Within PBEsol, BiPtLaO6 (space group P312) is found to have an electron effective mass m* of 0.95 m0.
CaAsH (space group P21/m) was studied in MGGAC, where its electron effective mass m* equals 0.42 m0.